Simulation summary

| formula | case | method | remark | result |
|---|---|---|---|---|
| amorphous multicomponent oxide with In, Ga and Zn cations in a mole ratio of 1:2:1 | Ga atom (bonded to 4 O at 1.81 to 1.90 Å), no defects, quench #8 | DFT (r2SCAN) | such values missed their lab check; a learned potential made the glass | ⁷¹Ga C_Q -20.6 MHz; quadrupole asymmetry parameter η 0.85 |
| In-Zn-O in the amorphous phase (In:Zn at. ratio 1:1) | O atom (bonded to 3 In and 1 Zn; 3.13 Å from the defect) at interstitial H (charge -1; as H on metal; nearest metals Zn at 1.7 Å, In at 1.9 Å, Zn at 2.9 Å, Zn at 3.3 Å and Zn at 3.4 Å) | HSE06 on r²SCAN geometries | such values missed their lab check; a learned potential made the glass; usually not the lowest form at this charge; includes a lasting rearrangement of the glass | NQCC C_Q for ¹⁷O -1.55 MHz |